WNb2K2O9 [#156] by r²SCAN => magnetization M 0.00 μ_B/atom
NiBaPH [#123] by r²SCAN => magnetization M 0.00 μ_B/atom